Calculated properties

formula; space group; theory; remark; result
Nb3AtBr7; No. 156; DFT-HSE06; -; calculated least direct gap 1.22 eV
cubic perovskite BaGeO3; Pm-3m; DFT-r2SCAN; -; "field gradient Vzz (Ba) 0.00 ×10²¹ V/m²; field gradient Vzz (Ge) 0.00 ×10²¹ V/m²; field gradient Vzz (O) 15.2 ×10²¹ V/m²; field gradient's asymmetry (O) 0.00; quadrupole coupling size (O) 9.38 MHz; highest NQR line (O) 2.81 MHz"
MnPd7P2; I4/mmm; DFT-r2SCAN; -; "electrons per atom (filled shells, Mn 3d) 5.4; band centre from the Fermi level (filled shells, Mn 3d) -3.09 eV; electrons per atom (filled shells, Pd 4d) 9.2; band centre from the Fermi level (filled shells, Pd 4d) -3.43 eV; electrons per atom (filled shells, P 3p) 3.5; band centre from the Fermi level (filled shells, P 3p) -5.53 eV"
La4Au2N; I4/mmm; DFT-r2SCAN; -; "plasma frequency 3.00 eV; rms Fermi velocity 3.56 ×10⁵ m/s; resistivity times mean free path 21.7 ×10⁻¹⁶ Ω m²; lowest plasma frequency 1.43 eV; highest plasma frequency 3.53 eV; resistivity times mean free path along best axis 16.0 ×10⁻¹⁶ Ω m²"
YMnF5; No. 15; r2SCAN+U; -; "nearest neighbours (Mn–F) 2.06 Å; nearest neighbours (Y–F) 2.13 Å"
ordered BeTe0.5Se0.5; No. 115; DFT-r2SCAN; -; "elastic constant (C11) 140 GPa; elastic constant (C12) 19.4 GPa; elastic constant (C13) 44.0 GPa; elastic constant (C33) 115 GPa; elastic constant (C44) 59.5 GPa; elastic constant (C66) 35.8 GPa"
LaScZn17; No. 160; DFT-r2SCAN; -; "electrons per atom (filled shells, La 5d) 3.5; band centre from the Fermi level (filled shells, La 5d) -2.19 eV; electrons per atom (filled shells, La 4f) 0.2; band centre from the Fermi level (filled shells, La 4f) -1.78 eV; electrons per atom (filled shells, Sc 3d) 2.3; band centre from the Fermi level (filled shells, Sc 3d) -1.51 eV"
AgZrCl6; No. 12; DFT-HSE06; -; "sizes of the largest moments within atomic spheres (Ag) 0.41 μB; sizes of the largest moments within atomic spheres (Cl) 0.13 μB"
ordered SrTe0.5Se0.25S0.25; No. 10; r2SCAN+rVV10; -; "gap slope with pressure -63.2 meV/GPa; calculated gap slope with log volume 2.69 eV; calculated least direct gap slope with log volume 2.69 eV; hydrostatic bulk modulus 42.5 GPa"
Sr3LaMn4O12; No. 25; r2SCAN+U; -; resistivity times mean free path along worst axis 606 ×10⁻¹⁶ Ω m²
CsNp2O7; No. 10; DFT-r2SCAN; -; "energy above hull 73 meV/atom; cohesive energy 5.63 eV/atom; density 6.44 g/cm³; formation energy with spin-orbit coupling -2.751 eV/atom"
SrAgSn; No. 62; DFT-r2SCAN; -; "plasma frequency 3.30 eV; rms Fermi velocity 4.56 ×10⁵ m/s; resistivity times mean free path 22.1 ×10⁻¹⁶ Ω m²; lowest plasma frequency 2.50 eV; highest plasma frequency 4.07 eV; resistivity times mean free path along best axis 14.5 ×10⁻¹⁶ Ω m²"
Y3MnCo8; R3m; DFT-r2SCAN; -; "states at the Fermi level per eV per atom of its element (Y 4d) 0.38; states at the Fermi level per eV per atom of its element (Mn 3d) 0.20; states at the Fermi level per eV per atom of its element (Co 3d) 0.92"
RbAu2F8; P-1; DFT-r2SCAN; -; site moments (Au) 0.19 μB
NbRhPtCu; No. 119; DFT-r2SCAN; -; "interband ε2 (0.5 eV) 2.9; interband ε2 (0.75 eV) 9.3; interband ε2 (1 eV) 22; interband ε2 (1.25 eV) 30; interband ε2 (1.5 eV) 31; interband ε2 (2 eV) 28"
C11H18N4O2S2; No. 2; r2SCAN+rVV10; -; formation energy -0.09 eV/atom
ZrNiH; No. 63; DFT-r2SCAN; -; "plasma frequency 4.61 eV; rms Fermi velocity 4.49 ×10⁵ m/s; resistivity times mean free path 11.0 ×10⁻¹⁶ Ω m²; lowest plasma frequency 2.67 eV; highest plasma frequency 5.64 eV; resistivity times mean free path along best axis 7.37 ×10⁻¹⁶ Ω m²"
Y2RuZn3; R-3m; DFT-r2SCAN; -; "mean Bader charge (Y) 1.51 e; mean Bader charge (Ru) -1.36 e; mean Bader charge (Zn) -0.55 e"
KNaNdNbO5; No. 129; DFT-HSE06; 4f levels left out; calculated least direct gap 4.87 eV
NaAc2PaSe6; No. 146; r2SCAN+rVV10; -; "electrons per atom (filled shells, Se 4p) 4.5; band centre from the valence band top (filled shells, Se 4p) -1.29 eV"
C9H6O3W; No. 11; r2SCAN+rVV10; -; "electrons per atom (filled shells, O 2p) 4.5; band centre from the valence band top (filled shells, O 2p) -5.82 eV"
K2UO2I4; No. 12; r2SCAN+rVV10; -; volume 34.5 Å³/atom
Ag2NbO2(PO4); No. 12; r2SCAN shifted to the HSE06 gap; -; "onset of direct absorption at 1 per μm 4.35 eV; calculated onset above band gap 0.29 eV; onset of direct absorption at 10 per μm 4.90 eV; direct absorption at 589 nm 0.00 per μm; efficiency of an ideal solar cell 0.5 μm thick by direct absorption 0.0 %"
YCu5Zn7; No. 44; DFT-r2SCAN; -; "interband ε2 (3 eV) 8.9; interband ε2 (5 eV) 6.8"